crystal  symmetry  system  functional  remark  result
elemental silicon (Si)  Fd-3m  Al substituting for Si at the 90° Shockley partial, Burgers vector 1/6⟨112⟩, line along ⟨110⟩, glide plane (111), core structure: glide set, with the single-period reconstruction, one defect per 15.4 Å of line  r2SCAN  this method missed its lab check  E_b to the dislocation (E_b > 0 attractive), E_F − E_VBM = 0.08 eV 0.47 eV; E_b to the dislocation (E_b > 0 attractive), E_F − E_VBM = 0.59 eV 0.47 eV
La2O3(0001) (hexagonal, hydroxylated, 10.0 OH/nm²)  -  surface O atom (bonded to H and 2 La; donating an H bond to O; 0.1 Å above the adsorbate-free surface's top heavy atom) beside the adsorbed product of the step O-Zr(NEtMe)3* + H2O → O-Zr(NEtMe)2(OH)* + HNEtMe (earlier: Zr(NEtMe)4 binds at O-H and loses NEtMe as HNEtMe), coverage 0.83 × 10¹⁴ cm⁻²  r2SCAN ΔSCF on r2SCAN+rVV10 geometries  its lab check passed, but had no case like this; one of several forms of this termination; the surface is metastable, as it has a lower form; the product may have lower forms; a little less sure, as it converged slowly  E_B(O 1s) (adsorbate-free surface E_vac = 0, calibrated to one experimental line) 533.47 eV
monoclinic HfO2  P21/c  F on O's site next to Y on Hf's site, charge +1, spin 1/2, on the O site with 3 Hf at a mean 2.08 Å, about C1 symmetry, nucleus: Hf with 7 O at 2.06 to 2.18 Å, 2.13 Å from the atom with the most spin  r2SCAN on HSE06 geometries  -  Voronoi spin population of the atom -0.018 electrons
wurtzite aluminium nitride  P63mc  Li on the Al site, charge +1, spin 3/2, about C3v symmetry, nucleus: Al with 4 N at 1.87 to 1.91 Å, 3.14 Å from the atom with the most spin, mean of 3 alike  HSE06  -  aluminum-27 nuclear quadrupole coupling eQV_zz/h -2.54 MHz; EFG asymmetry parameter η 0.84; Voronoi spin population of the atom -0.001 electrons; spin-up minus spin-down s occupation in the atom's PAW sphere -0.001 electrons; d-orbital spin population in the atom's PAW sphere 0.001 electrons